Simulation summary

bare TiN(100) slab, bis(ethylcyclopentadienyl)ruthenium adsorbed on a full inhibitor layer of iodoethane (bound by EtI → C2H5* + I*; 1.7 per nm²), less one molecule per cell,, in-plane cell area 1.78 nm²; rev-vdW-DF2//r²SCAN+rVV10 (remark: not checked against measurements); molecular adsorption energy (negative if bound) -1.34 eV
amorphous HfO<sub>2</sub> with 6.7 OH/nm², tetrakis(dimethylamido)hafnium adsorbed on a full inhibitor layer of (dimethylamino)dimethyl(3,3,3-trifluoropropyl)silane (bound by SiMe2(C2H4CF3)(NMe2) + H* → SiC5H10F3* + C2H7N; 1.7 per nm²), less one molecule per cell,, in-plane cell area 1.19 nm²; rev-vdW-DF2//r²SCAN+rVV10 (remark: not checked against measurements; one patch of a glass that a learned potential made); molecular adsorption energy (negative if bound) -1.08 eV
Cu(111) (clean surface), (1-ethyl-1,4-cyclohexadiene)(ethylbenzene)ruthenium adsorbed on a full inhibitor layer of aniline (bound by aniline → C6H6N* + ½ H2; 5.4 per nm²), less one molecule per cell,, in-plane cell area 1.48 nm²; optB88-vdW//r²SCAN+rVV10 (remark: not checked against measurements); molecular adsorption energy (negative if bound) -0.91 eV
amorphous SiO<sub>2</sub> with 4.1 OH/nm², dicarbonyl(cyclopentadienyl)cobalt adsorbed on a full inhibitor layer of acetic acid (bound by AcOH + OH* → C2H3O2* + H2O; 3.4 per nm²), less one molecule per cell,, in-plane cell area 1.45 nm²; rev-vdW-DF2//r²SCAN+rVV10 (remark: not checked against measurements; one patch of a glass that a learned potential made; the slab has a lower form); molecular adsorption energy (negative if bound) -0.61 eV